First-principles data

[DFT (r2SCAN)] ordered Mg₂IrGe₀.₅Si₀.₅ in P6̄m2: shear modulus = 70.6 GPa, Young's modulus = 176 GPa, Poisson ratio = 0.24, density = 7.14 g/cm³, hydrostatic bulk modulus = 107 GPa, universal anisotropy index = 0.29